- Na3InCl6 [R3, no. 146], under an applied pressure of 1 GPa: DFT-HSE06 unit-cell parameter a 6.833 angstrom, cell length c 18.19 angstrom, mass density 2.686 g cm⁻³, average distance from each atom to its closest neighbor 2.585 angstrom, minimum first-shell distance around In 2.512 angstrom, maximum first-shell bond length around indium 2.540 angstrom